Simulation summary

1. CsRbHfBr6 (I-4): DFT (r2SCAN) (remark: doubtful) m_e* 1.58 mₑ
2. Cl1 H4 Rb5 (Immm): r2SCAN+D4 m_e* 0.60 mₑ
3. ordered Ga2Se0.5S0.5Te2 (P1): GAM m_e* 0.18 mₑ
4. KNaMg2Bi2 (P4mm): DFT (PBEsol) (remark: doubtful: the gap is so narrow that the bands may be inverted) m_e* 0.03 mₑ
5. Cs1 H6 Rb1 Si1 (F-43m): DFT (r2SCAN) m_e* 0.45 mₑ
6. In1 Li1 Pd1 Zr1 (F-43m): DFT (r2SCAN) m_e* 0.86 mₑ
7. Bi1 C2 O3 (C2/m): r2SCAN+D4 (remark: doubtful) m_e* 1.49 mₑ
8. Cs2Mg3Zr2S8 (P-1): r2SCAN+rVV10 (remark: doubtful) m_e* 2.79 mₑ
9. Cd1 Na1 P1 (P63/mmc): DFT (PBEsol) (remark: doubtful: the gap is so narrow that the bands may be inverted) m_e* 0.03 mₑ
10. In1 Li1 Pd1 Ti1 (F-43m): DFT (r2SCAN) m_e* 1.67 mₑ
11. ordered Ba0.25Sr0.25Ca0.5S2 (P2): DFT (r2SCAN) m_e* 0.72 mₑ
12. Hg1 Pb1 S4 Zn2 (R3m): r2SCAN+rVV10 m_e* 0.73 mₑ